First-principles data

ZrPtGe in Pnma was studied in HSE06 + SOC, where its intrinsic carrier concentration n_i at T = 300 K equals 8.3e+19 cm⁻³, its intrinsic carrier concentration n_i at T = 600 K equals 1.3e+20 cm⁻³ and its intrinsic carrier concentration n_i at T = 900 K equals 2.2e+20 cm⁻³. Within r2SCAN + SOC, orthorhombic Hg3Te2S in Cmc2_1, no. 36 (remark: The undoped crystal's own electrons and holes change the coefficient by 10 μV/K or more up to 10¹⁹ per cm³ at 300 K, up to 10²⁰ at 600 K and up to 10²⁰ at 900 K, and the second set's often at heavier doping and lower temperature too. Those values, of which some even have their sign reversed, hang on the gap, and on giving electrons and holes the same relaxation time. r2SCAN usually makes a gap too narrow) is found to have an intrinsic carrier concentration n_i at T = 300 K of 1.9e+18 cm⁻³, an intrinsic carrier concentration n_i at T = 600 K of 6.3e+18 cm⁻³ and an intrinsic carrier concentration n_i at T = 900 K of 1.3e+19 cm⁻³. Within r2SCAN + SOC, tetragonal CuIn3P2S2 in P-4m2, no. 115 (remark: The undoped crystal's own electrons and holes change the coefficient by 10 μV/K or more up to 10¹⁸ per cm³ at 300 K, up to 10¹⁹ at 600 K and up to 10²⁰ at 900 K, and the second set's often at heavier doping and lower temperature too. Those values, of which some even have their sign reversed, hang on the gap, and on giving electrons and holes the same relaxation time. r2SCAN usually makes a gap too narrow. HSE06 gives these bands a gap of 1.02 eV) is found to have an intrinsic carrier concentration n_i at T = 300 K of 2.8e+16 cm⁻³, an intrinsic carrier concentration n_i at T = 600 K of 1.4e+18 cm⁻³ and an intrinsic carrier concentration n_i at T = 900 K of 6.9e+18 cm⁻³. Within r2SCAN + SOC, orthorhombic TaNiP2 in Pnma, no. 62 (remark: The undoped crystal's own electrons and holes change the coefficient by 10 μV/K or more up to 10²¹ per cm³ at 300 K, up to 10²¹ at 600 K and up to 10²¹ at 900 K, and the second set's often at heavier doping and lower temperature too. Those values hang on the overlap, and on giving electrons and holes the same relaxation time. r2SCAN can close a real gap) is found to have an intrinsic carrier concentration n_i at T = 300 K of 1.4e+21 cm⁻³, an intrinsic carrier concentration n_i at T = 600 K of 1.5e+21 cm⁻³ and an intrinsic carrier concentration n_i at T = 900 K of 1.7e+21 cm⁻³. Within HSE06 + SOC, HgAsP in R3m is found to have an intrinsic carrier concentration n_i at T = 600 K of 6.8e+16 cm⁻³ and an intrinsic carrier concentration n_i at T = 900 K of 1.3e+18 cm⁻³. InO in I4/mmm was studied in HSE06 + SOC, where its intrinsic carrier concentration n_i at T = 900 K equals 1.4e+15 cm⁻³. Within HSE06 + SOC, perovskite BiRhO3 is found to have an intrinsic carrier concentration n_i at T = 900 K of 1.9e+16 cm⁻³. orthorhombic Ag2SnTeSe2 in Cmc2_1, no. 36 was studied in HSE06 + SOC, where its intrinsic carrier concentration n_i at T = 600 K equals 2.5e+16 cm⁻³ and its intrinsic carrier concentration n_i at T = 900 K equals 4.1e+17 cm⁻³. triclinic Ag8Te3Se in P1, no. 1 was studied in HSE06 + SOC, where its intrinsic carrier concentration n_i at T = 300 K equals 2.1e+14 cm⁻³, its intrinsic carrier concentration n_i at T = 600 K equals 1.4e+17 cm⁻³ and its intrinsic carrier concentration n_i at T = 900 K equals 1.6e+18 cm⁻³. hexagonal YAgSn in P6_3mc, no. 186 was studied in HSE06 + SOC, where its intrinsic carrier concentration n_i at T = 300 K equals 3.5e+20 cm⁻³, its intrinsic carrier concentration n_i at T = 600 K equals 3.7e+20 cm⁻³ and its intrinsic carrier concentration n_i at T = 900 K equals 4.1e+20 cm⁻³. orthorhombic La2MgZnS5 in Cmc2_1, no. 36 was studied in r2SCAN + SOC, where its intrinsic carrier concentration n_i at T = 900 K equals 6.5e+15 cm⁻³. Within HSE06 + SOC, rhombohedral indium triphosphide in R-3m, no. 166 is found to have an intrinsic carrier concentration n_i at T = 300 K of 2.5e+20 cm⁻³, an intrinsic carrier concentration n_i at T = 600 K of 2.7e+20 cm⁻³ and an intrinsic carrier concentration n_i at T = 900 K of 3e+20 cm⁻³.